Crystal & Space group & System & Theory & Result \\
\hline
Cl5Cs2Tl & #107 & uniaxially strained by +1.5% along [110] & PET-OMat-S (machine-learned potential) & energy relative to the unstrained cell 0.099 meV/atom; uniaxial stress, positive in tension 0.048 GPa \\
Mg2Cd3S3Se2 & Imm2 & -0.5% uniaxial strain along [001] & HSE06 & lattice constant a 4.189 Å; lattice constant b 4.196 Å; lattice constant c 29.17 Å; density 4.146 g/cm³; mean distance to the nearest neighbour 2.529 Å; shortest distance from Cd to its first shell of neighbours 2.554 Å \\
Bi2MgO6 & #113 & - & SOGGA & formation energy -1.22 eV/atom \\
Hf2ReS3Se3 & #8 & - & rVV10 & volume 22.3 Å³/atom \\